Computed values

crystal	functional	remark	nearest Cu neighbor distance in the transition-state geometry of the most favorable hop [Å]	vertical distance above the clean surface's outermost atom at the saddle of the minimum-barrier hop [Å]	Bader charge at the transition state of the lowest-barrier hop [e]	abs(μ_spin) on the adatom (Hirshfeld, easiest-hop saddle) [μB]
single adatom of Ru on Cu(100) with one quarter of its top-layer sites taken by Co	PBEsol	the added element's arrangement is assumed	2.26	1.53	-0.07	1.99